Simulation summary

formula & space group & system & functional & density of states within about 0.4 eV of the Fermi level [states/eV per atom] \\
\hline
TiTa₅Ir₆ intermetallic & P2/m, No. 10 & at 12 gigapascals & r2SCAN & 0.561 \\
Zr2TaCo2Si3 & Cmc21 & -0.8% biaxial strain in the (001) plane & r2SCAN & 0.597 \\